Calculated properties

Crystal	Method	Remark	Surface migration energy by the hopping mechanism, easiest direction [eV]	Exchange diffusion barrier with a surface atom [eV]
single adsorbed Al atom on Al(111) surface-alloyed with Ga to 25% of the top layer	r²SCAN+rVV10	not checked against measurements; the added element's arrangement is assumed	0.068	0.464